DFT results

Formula	Space group	Case	Theory	Average in-plane normal stress (+ tensile, − compressive) [GPa]
CrAlB3	Cm	-3% equibiaxial strain in (001), other strain components zero	PBEsol	-19.81